DFT results

At the DFT-r2SCAN level, Ac2SeSTe in P3m1 shows an enthalpy of mixing ΔH_mix from the P-3m1 end members Ac2S2Te and Ac2Se2Te of 13.25 meV per atom.